First-principles data

r2SCAN gives Ru substituting for Sc at the coincidence interface of Al3Sc(111) with N-terminated wurtzite AlN(000-1) (substituting on the most compressed Sc site, one solute atom per 1.16 nm², matched at 4:13 surface cells, rotated by 13.9°, AlN strained by 3.2% and 3.2%) (remark: not checked against measurements; an idealized interface, with no sites tried inside the AlN) a solute segregation energy, referenced to a substitutional site in bulk Al3Sc (negative values favour segregation) of -0.56 eV.
r2SCAN gives Zn on the Al sublattice at the Σ5 (310)[001] symmetric tilt GB of Cu3Au-type Al3Sc (segregation site: most compressed Al, boundary area per solute atom = 1.06 nm²) (remark: not checked against measurements) a solute segregation energy, referenced to a substitutional site in bulk Al3Sc (negative values favour segregation) of -0.12 eV.
r2SCAN predicts that Cu on Al sites at the coincidence-matched interface of Si-terminated 3C-SiC(111) with Al3Sc(111) (on the most loosely packed Al site, 1.16 nm²/solute, 4:13 matched surface cells, rotated 13.9°, SiC strained by 4.1%/4.1%) (remark: not checked against measurements; an idealized interface, with no sites tried inside the SiC) has a solute segregation energy, referenced to a substitutional site in bulk Al3Sc (negative values favour segregation) of -0.02 eV.